crystal	symmetry	case	method	remark	calculated band gap [eV]
C2H6N10S2	P-1	at p = 4.5 GPa	HSE06+D3(BJ)	doubtful: the cell isn't fully relaxed	3.05
Sr2Cu2MgO2Se2	I4/mmm	-	DD-r2SCANH	-	2.67
C16H10ZnN4O2	P-1	-	HSE06+D3	-	3.49
TiRu7	Fm-3m	-	LDA	-	0.00
TaOsAgO6	P312	-2% isotropic strain within the (0001) plane	r²SCAN	-	0.00
HfZr3Mo2Si4	Amm2	-1% isotropic strain within the (001) plane	HSE12	-	0.00
SnSi4CGe4	I-4m2	[110], [001] shear strain component = +6.75%	PBEsol	-	0.00
InBi (indium bismuthide)	P4/nmm	-2.4% isotropic strain within the (100) plane	MS0	-	0.00
YNiAl4Ge2	R-3m	-	mBEEF	-	0.00
HgZn4SeTe4	Cm	-	HSE06	-	1.34
ordered GeSe0.25Te0.75	Cm	-	HSE12	-	0.93
Ta4MoIr3	I4/mmm	-	AM05	-	0.00
InAl3BAs5	R3m	-	mTASK	doubtful: the gap is so narrow that the bands may be crossed or inverted	0.14
β1-Cu3Al	Fm-3m	ε_[111] = -0.5%, uniaxial	PBEsol	-	0.00
K4WO5	I4	-1% biaxial strain in the (110) plane	r²SCAN	-	4.00
Pb2Cd6Se7S	Cm	constrained to the Pb2Sn6Se7S lattice	PBEsol	-	0.31
AlSH	P1	constrained to the GaSH lattice	mBEEF	-	2.43
ZrTi2Nb6	C2/m	-	HSE06	-	0.00
Li2Al2SiS6	Cc	-	HSE06	-	4.03
SmPt2Zn2	P4/mmm	-	LDA	-	0.00
Au3PSe4	Pmn21	-	LDA	-	0.17
Zn3P2O8	P-1	ε_[010] = -1.5%, uniaxial	evGW0@PBEsol	-	6.20
Cr4Sn	I4/m	-	r²SCAN	-	0.00
Cr4AgHgSe8	F-43m	++−− spin pattern	HSE06	-	0.00